First-principles data

U₂CuAuSn₂ [P6̄m2], Ga-for-Sn substitution (next to 2 Au, 3 Cu and 6 U), doped with 25% gallium
functional: rVV10
average DOS within approximately ±0.4 eV of the Fermi level: 1.398 states/eV per atom
spin polarization P close to the Fermi level: 51.78 %
net magnetic moment of the simulation cell (spin only): 11.69 Bohr magnetons
largest atomic spin magnetic moment: 2.353 Bohr magnetons

Sc₆ZnAl₅ [Cmmm], (010)-oriented surface, slab thickness = 7.1 Å
functional: SG4
average DOS within approximately ±0.2 eV of the Fermi level: 0.981 states/eV per atom

BaSn₂Te₃ [P1̄], (010)-oriented surface, slab thickness = 20.9 Å
functional: HSE06
calculated minimum direct energy gap: 0.906 eV

Sc₃Te₄ [C2/m], (001)-oriented surface, slab thickness = 6.3 Å
functional: GGA-PBEsol
WF: 4.85 eV

MoCoGe4 [Pmc21]
functional: HISS
calculated band gap Eg: 0.00 eV

SnGeSeTe [Cc], (010)-oriented surface, slab thickness = 8.4 Å
functional: HSE06
remark: doubtful: it includes the strain energy of another functional's geometry
surface energy: 0.15 J m-2

Sr₄RhAg₂, slab cut parallel to the (110) plane, approximately 13 Å thick, indexed in the ordered unit cell, with Ba on the outermost Sr sites
functional: BEEF-vdW
WF: 2.65 eV

K₃YCl₆ [R3̄]
functional: MS-B86bl
calculated largest Eg near the Fermi energy: 6.019 eV
calculated HOMO-LUMO energy gap ΔEHL: 6.019 eV

Ca2AuO2Br [R-3m], (11-20) surface, 5.7 Å film
functional: HISS+SOC
calculated minimum direct energy gap: 3.602 eV

MoRu₃Al₂ [P4/mmm], Ge-for-Al substitution, 1/8 substitution
functional: GGA-PBEsol
average DOS within approximately ±0.4 eV of the Fermi level: 0.591 states/eV per atom

chalcopyrite cadmium tin arsenide, O-for-As substitution, doped with 25% oxygen
functional: TASK
calculated HOMO-LUMO energy gap ΔEHL: 0.000 eV

Ga₂AlBAs₄ [R3m], (112̄0)-oriented surface, slab thickness = 3.9 Å
functional: SevenNet-0 (machine-learned potential)
surface energy: 0.32 J m-2

RuRhGa₂ [P4/mmm], Ag-for-Rh substitution, 1/8 substitution
functional: GGA-PBEsol
ΔE_sub: 1.36 eV

CsCaSbCl₆ [P312], Pb-for-Sb substitution, doped with 16.7% lead
functional: HSE06
net magnetic moment of the simulation cell (spin only): 1 Bohr magnetons
largest atomic spin magnetic moment: 0.093 Bohr magnetons

Pt2CuGa [I4/mmm]
functional: GGA-PBEsol
volume per atom: 13.8 Å³ per atom

In₃Se₂ [R3̄m]
functional: r²SCAN
cell parameter a: 4.109 Å
c-axis length: 27.67 Å
volumetric mass density: 6.185 g/cm³
mean NN distance: 2.883 Å
minimum interatomic distance: 2.827 Å

Hf4AuSnN2 [P-6m2]
functional: GGA-PBEsol
average DOS within approximately ±0.2 eV of the Fermi level: 0.369 states/eV per atom
arithmetic mean of the Voigt and Reuss shear moduli: 88.78 GPa
Young's modulus E in the Hill approximation: 228.3 GPa
elastic stiffness constant C11: 278.7 GPa
elastic stiffness constant C12: 108.8 GPa
elastic stiffness constant C13: 132.3 GPa

NbTeBr₃ [P2/c], neutral interstitial Cu, 40 atoms per supercell
functional: BEEF-vdW
remark: doubtful: the moment doesn't fit the electron count, so bands are partly filled on this k-mesh
net magnetic moment of the simulation cell (spin only): 0.765 Bohr magnetons
largest atomic spin magnetic moment: 0.421 Bohr magnetons

Ta₄CoP [P4/mcc], (101)-oriented surface, slab thickness = 5.7 Å
functional: BEEF-vdW
remark: doubtful: it includes the strain energy of another functional's geometry
surface energy: 2.64 J m-2

Cs₂AgCl [Cmcm], neutral Cl vacancy, 40-atom supercell, elemental reference states
functional: GGA-PBEsol
defect formation enthalpy ΔHf: 4.26 eV

chalcopyrite AGSe, Ru-for-Ga substitution, 1/10 substitution
functional: r2SCAN+D3(BJ)-ATM
net magnetic moment of the simulation cell (spin only): 1 Bohr magnetons
largest atomic spin magnetic moment: 0.712 Bohr magnetons

La₂Ni₂O₅ [C2/c], N-for-O substitution (4-fold site), 1/20 substitution
functional: BEEF-vdW
remark: doubtful: the moment doesn't fit the electron count, so bands are partly filled on this k-mesh
net magnetic moment of the simulation cell (spin only): 6.487 Bohr magnetons
largest atomic spin magnetic moment: 1.292 Bohr magnetons

CaPd2Zn2 [P4/mbm], Pt substituting for Pd, 1 in 12
functional: r2SCAN+SOC
remark: doubtful: it includes the strain energy of another functional's geometry
ΔE_sub: -0.42 eV

Mg₂BeCdS₄ [R3m], Mn-for-Cd substitution (site 1 of 2), 1/6 substitution
functional: SOGGA
net magnetic moment of the simulation cell (spin only): 4.999 Bohr magnetons
largest atomic spin magnetic moment: 4.179 Bohr magnetons